With r2SCAN, we obtain for Ti_Hf–Nᵢ in monoclinic HfO₂ (charge -1, on the O site with 3 Hf at 2.04 to 2.14 Å, atom: O with 1 N at 1.46 Å, 1 Ti at 1.95 Å and 2 Hf at 2.17 to 2.72 Å, part of the defect) a ground-state Bader charge of O of -0.80 e.